Computed values

1. Sr₂Ni₂ZrS₅ [C2/m]: DFT (r2SCAN) C11 95.0 GPa, C12 49.1 GPa, C13 45.6 GPa, C22 122 GPa, C23 30.1 GPa, C33 104 GPa
2. WMnB [Pmma]: DFT (r2SCAN) C44 224 GPa, C55 189 GPa, C66 229 GPa
3. Ti3VN4 [Cmmm]: DFT (r2SCAN) C11 539 GPa, C12 123 GPa, C13 179 GPa, C22 605 GPa, C23 127 GPa, C33 544 GPa
4. Sc₄CSe₃ [Cmmm]: DFT (r2SCAN) C11 177 GPa, C12 60.2 GPa, C13 69.0 GPa, C22 184 GPa, C23 37.5 GPa, C33 199 GPa
5. SnTaSe4 [C2/m]: r²SCAN+rVV10 C46 -14.8 GPa
6. La₅RhTe₄ [I4/mmm]: r²SCAN+rVV10 C11 85.9 GPa, C12 58.8 GPa, C13 22.2 GPa, C33 130 GPa, C44 19.4 GPa, C66 60.5 GPa
7. CaNiRhGe₂ [I4̄m2]: DFT (r2SCAN) C11 163 GPa, C12 57.1 GPa, C13 82.6 GPa, C33 154 GPa, C44 59.9 GPa, C66 38.0 GPa
8. Ba₄SrAu₂O₈ [I4/mmm]: DFT (r2SCAN) C11 121 GPa, C12 106 GPa, C13 43.5 GPa, C33 171 GPa, C44 30.1 GPa, C66 67.3 GPa
9. BaMn₂Se₃ [Cmcm]: r²SCAN+rVV10 C44 16.7 GPa, C55 27.6 GPa, C66 32.5 GPa
10. Co2RhSe4 [P-1]: DFT (r2SCAN) C44 66.7 GPa, C55 53.4 GPa, C66 55.0 GPa, C14 -6.0 GPa, C15 19.0 GPa, C16 0.2 GPa
11. YSc₂N [R3̄m]: DFT (r2SCAN) C11 166 GPa, C12 57.6 GPa, C13 23.7 GPa, C33 155 GPa, C44 18.0 GPa, C14 6.9 GPa
12. Ca₄Hf₄O₁₁ [Pm]: DFT (r2SCAN) C44 89.4 GPa, C55 107 GPa, C66 79.5 GPa, C15 0.0 GPa, C25 1.1 GPa, C35 -0.7 GPa
13. VS₃ [P2₁/m]: r²SCAN+rVV10 C44 21.7 GPa, C55 7.2 GPa, C66 32.2 GPa, C15 -0.5 GPa, C25 0.7 GPa, C35 1.0 GPa
14. Ti₃Te [I4̄]: DFT (r2SCAN) C16 3.1 GPa
15. Ca2Au2In3 [C2/m]: DFT (r2SCAN) C46 -1.9 GPa
16. Ca₂Pt₂Ga [C2/c]: DFT (r2SCAN) C11 152 GPa, C12 58.8 GPa, C13 69.7 GPa, C22 117 GPa, C23 54.2 GPa, C33 132 GPa
17. vistepite (Mn₄SnH₂Si₄B₂O₁₈): r²SCAN+U C44 45.8 GPa, C55 52.9 GPa, C66 40.2 GPa, C14 -3.2 GPa, C15 5.4 GPa, C16 1.8 GPa
18. Ca₃Al₄Si₂ [C2/m]: DFT (r2SCAN) C44 43.8 GPa, C55 39.9 GPa, C66 39.5 GPa, C15 -18.5 GPa, C25 -17.7 GPa, C35 -24.3 GPa
19. Sc2Pd3Al9 [C2/c]: DFT (r2SCAN) C46 3.8 GPa
20. C12H8Cl3NO2S [P-1]: r²SCAN+rVV10 C44 1.7 GPa, C55 5.1 GPa, C66 7.2 GPa, C14 -2.1 GPa, C15 -2.6 GPa, C16 0.9 GPa
21. MgZrNi₄ [F4̄3m]: DFT (r2SCAN) C11 244 GPa, C12 128 GPa, C44 94.0 GPa
22. Ti₂Ga [Cmcm]: DFT (r2SCAN) C44 54.2 GPa, C55 81.4 GPa, C66 67.0 GPa
23. Ca₂Rh₄GaGe₃ [P4̄m2]: DFT (r2SCAN) C11 172 GPa, C12 91.4 GPa, C13 112 GPa, C33 168 GPa, C44 38.9 GPa, C66 52.1 GPa
24. Sc4Mg3Al [P4/mmm]: DFT (r2SCAN) C11 78.6 GPa, C12 43.8 GPa, C13 51.5 GPa, C33 64.2 GPa, C44 69.4 GPa, C66 57.2 GPa
25. Ti₃Zn₂Sn [Cmmm]: DFT (r2SCAN) C44 93.6 GPa, C55 96.4 GPa, C66 83.2 GPa
26. InTiTe₂ [P3̄m1]: r²SCAN+rVV10 C11 64.1 GPa, C12 19.7 GPa, C13 31.9 GPa, C33 64.9 GPa, C44 20.6 GPa, C14 -6.2 GPa
27. Nb4Mn2In5 [P2/m]: DFT (r2SCAN) C11 187 GPa, C12 63.6 GPa, C13 63.6 GPa, C22 175 GPa, C23 73.2 GPa, C33 202 GPa
28. Ca₂SiS₄ [P2₁]: DFT (r2SCAN) C46 -0.7 GPa
29. HfIrGa [P6̄2m]: DFT (r2SCAN) C11 329 GPa, C12 153 GPa, C13 146 GPa, C33 201 GPa, C44 101 GPa
30. SrPdAlSi2 [I-4m2]: DFT (r2SCAN) C11 162 GPa, C12 51.7 GPa, C13 58.4 GPa, C33 187 GPa, C44 64.8 GPa, C66 42.7 GPa
31. beta-OsP4 [P-1]: DFT (r2SCAN) C11 296 GPa, C12 114 GPa, C13 108 GPa, C22 303 GPa, C23 108 GPa, C33 302 GPa
32. Tm₃PbC [Pm3̄m]: DFT (r2SCAN) C11 197 GPa, C12 36.7 GPa, C44 63.1 GPa